- LaVC2 [Pnma, No. 62]: r²SCAN net moment 0.00 μB per atom